| compound | space group | case | theory | remark | surface energy σ [J/m^2] |
|---|---|---|---|---|---|
| Ba5Ca | Amm2 | (010)-oriented surface, 8.5 Å slab | DFT (PBEsol) | doubtful: the cells may differ in a second way, such as a distortion that only some of them made, so their differences needn't come from the stated change | 0.40 |
| MgAu7Al2 | I4/mmm | (110)-oriented surface, 8.5 Å slab | HSEsol | doubtful: it includes the strain energy of another functional's geometry | 1.08 |
| Pb2Sn2HgS5 | Cm | (010)-oriented surface, 6.2 Å slab | DFT (LDA) | doubtful: it includes the strain energy of another functional's geometry | 0.57 |
| MgNi2Al | Fm-3m | (110)-oriented surface, 6.2 Å slab | BLYP | doubtful: it includes the strain energy of another functional's geometry | 0.85 |